Simulation summary

2D PbGeSSe sheet with the SnS prototype structure, Ge and Se on the upper face and Pb and S on the lower face, relaxed from a polar start by DFT-LDA (remark: not checked against measurements) => absolute VBM position (referenced to the vacuum above) -4.940 eV, E_CBM − E_vac (top side) -3.965 eV
bilayer of GaSe-type Ga2SSe (S-Ga-Ga-Se from the bottom) on HfS2 in AbC BccB stacking, sites lettered from the bottom, anions in capitals, strained to a common lattice by DFT-LDA (remark: not checked against measurements) => absolute VBM position (referenced to the vacuum above) -6.002 eV, E_CBM − E_vac (top side) -5.176 eV
bilayer MgI₂ at 0° twist with the stacking sequence AbC AbC, sites lettered from the bottom, anions in capitals by HSE06 on r2SCAN+rVV10 geometries (remark: not checked against measurements) => valence band edge Ev at the zone centre relative to the vacuum above the top surface -7.035 eV, VBM weight on layer 1 from the bottom 50 %, VBM weight on layer 2 from the bottom 50 %, conduction band edge at M with respect to the vacuum level above the slab -2.490 eV, layer 1 contribution to the CBM (layers counted from the bottom) 50 %, layer 2 contribution to the CBM (layers counted from the bottom) 50 %
a bilayer of GaSe-type In2SSe (S-In-In-Se from the bottom) in AbbA BaaB stacking, sites lettered from the bottom, anions in capitals by rev-vdW-DF2 (remark: not checked against measurements) => absolute VBM position (referenced to the vacuum above) -5.887 eV, E_CBM − E_vac (top side) -4.792 eV
AgLaP₂Se₆ monolayer, CuInP₂S₆ structure type, relaxed from a polar start, dipole pointing down by r2SCAN+rVV10 (remark: not checked against measurements; another form is lower than the polar one) => valence band maximum relative to the vacuum above (at M) -6.163 eV, E_CBM(K) − E_vac (top side) -4.031 eV
4-layer stack of WSi2N4 in AbBcBbA BcCaCcB CaAbAaC BcCaCcB stacking, sites lettered from the bottom, anions in capitals by HSE06 on r2SCAN+rVV10 geometries (remark: not checked against measurements) => valence band edge Ev at the zone centre relative to the vacuum above the top surface -5.420 eV, VBM weight on layer 1 from the bottom 90 %, VBM weight on layer 2 from the bottom 10 %, VBM weight on layer 3 from the bottom 0.00 %, VBM weight on layer 4 from the bottom 0.00 %, E_CBM(K) − E_vac (top side) -2.955 eV
bilayer of H-MoSeTe (Se-Mo-Te from the bottom) on H-MoSeTe (Te-Mo-Se from the bottom) in AbA CbC stacking, sites lettered from the bottom, anions in capitals by DFT-LDA (remark: not checked against measurements) => absolute VBM position (referenced to the vacuum above) -4.254 eV, E_CBM − E_vac (top side) -3.789 eV